We ran r2SCAN+SOC on La3YAu4Pb4 (C2/m) and found that its DOS near E_F (about ±0.4 eV) is 0.380 states/eV per atom. When VAu2 (Cmcm) (+2.4% biaxial strain in the (010) plane) is calculated with PBEsol, the DOS near E_F (about ±0.4 eV) is 0.945 states/eV per atom, the largest on-site spin moment is 1.945 μB, the ΔE vs. the undeformed cell is 18.49 meV atom⁻¹ and the mean in-plane stress σ_∥ (positive = tensile) is 7.154 GPa. When intermetallic Mn5Pt (Cmmm, #65) (+2.25% shear strain between [001] and [100]) is calculated with HSE06, the DOS near E_F (about ±0.4 eV) is 0.373 states/eV per atom. When W2MoTiTe8 (P3m1) is calculated with MS2, the DOS near E_F (about ±0.4 eV) is 0.266 states/eV per atom. We ran LDA on Sn2CuTe2F2 (P-4m2, #115) (remark: doubtful) and found that its DOS near E_F (about ±0.4 eV) is 0.392 states/eV per atom. When Ti2As (Pnma) (on the lattice of Ti2P) is calculated with LDA, the DOS near E_F (about ±0.4 eV) is 0.788 states/eV per atom. We ran HSE06 on Nb2WReS8 (Amm2) and found that its DOS near E_F (about ±0.4 eV) is 0.237 states/eV per atom. We ran r2SCAN+SOC on copper mercury germanide (Cu9Hg2Ge) (P4/mmm, #123) and found that its DOS near E_F (about ±0.4 eV) is 0.264 states/eV per atom.